Calculated properties

r2SCAN ΔSCF on r2SCAN+rVV10 geometries predicts that a C atom (in C3H8Si; bonded to 2 H and Si) of the adsorbed product of the step O-SiMe3* + H → O-SiMe2(CH2)* + H2 (earlier: SiMe3(NMe2) binds at O-H and loses NMe2 as HNMe2) on hydroxylated α-cristobalite SiO₂(101) (single silanols, 4.9 OH/nm²) (coverage 0.61 per nm²) (remark: its lab check passed, but had no case like this; the product may have lower forms; less sure, as electrons probably drifted into a level that the hole pulls down; about the mean of a spin-split line) has a C 1s core-level binding energy (CLBE, from the surface's pre-adsorption vacuum level, aligned to one measured peak) of 290.27 eV.